Relaxed structures from a DFT study of a free-standing 0.58 nm diameter [100] nanowire of PtAl2 (Fm-3m); 9 atoms per repeat

They can include metastable forms, forms that only their symmetry keeps from distorting, and reference structures, such as a clean host or a free molecule. Many lattices were held, and may come from another functional.

A wire (6 Al and 3 Pt atoms), relaxed in PBEsol:
9
Lattice="5.9 0 0 0 15.8 0 0 -7.9 13.6832" pbc="T F F"
Pt 2.95 4.976 4.946
Al 1.645 2.919 5.114
Al 4.255 2.919 5.114
Pt 0 3.252 6.842
Al 1.428 5.336 6.842
Al 4.472 5.336 6.842
Al 1.645 2.919 8.569
Al 4.255 2.919 8.569
Pt 2.95 4.976 8.737

A wire (6 Al and 3 Pt atoms), relaxed in r2SCAN:
9
Lattice="5.9 0 0 0 15.8 0 0 -7.9 13.6832" pbc="T F F"
Pt 2.95 4.98 4.939
Al 1.65 2.922 5.118
Al 4.25 2.922 5.118
Pt 0 3.244 6.842
Al 1.429 5.329 6.842
Al 4.471 5.329 6.842
Al 1.65 2.922 8.565
Al 4.25 2.922 8.565
Pt 2.95 4.98 8.744
